Calculated properties

DFT (PBE) gives the (110) surface of FeAl (Pm-3m) (16.3 Å film) a mean nearest-neighbour distance of 2.479 angstrom, a slab thickness between the outermost nuclei of 14.87 angstrom and a minimum atomic pair distance r_min of 2.420 angstrom. r²SCAN+D3(BJ) gives the neutral point defect Al_Ga (site 3 of 3) in ordered Ga0.75Al0.25P (P3m1, trigonal) (32-atom cell) a computed maximum bandgap in the neighbourhood of the Fermi energy of 1.841 eV and a computed electronic gap between occupied and empty levels of 1.841 eV. DFT (LDA) gives the (11-20) surface plane of Al1 In2 Sb3 (P3m1, trigonal) (9.0 Å film) an E_vac − E_VBM of 4.87 eV. PET-OMAD-S (machine-learned potential) gives the (110) surface plane of zircon-type BNbO4 (8.9 Å film) a surface formation energy of 1.42 J m-2. DFT (PBEsol) predicts that the (11-20) surface plane of Ge2 Sn1 (P-3m1, trigonal) (6.3 Å film, hydrogen-capped) has a surface energy referenced to the bulk and molecular H2 of 0.373 J m-2. DFT (PBE) gives the (100) surface plane of Al2 As2 In1 P1 (Imm2, orthorhombic) (6.1 Å film) a surface formation energy of 0.71 J m-2. PBE+D3(BJ) predicts that an ultrathin sheet of Br2 N2 Nb1 Sc1 (Pmm2, orthorhombic) (1 layer) has a cleavage energy E_cl of 0.28 J m-2. DFT (PBE) gives the (10-10) surface of wurtzite BP (P63mc) (13.8 Å film) a surface formation energy of 1.46 J m-2.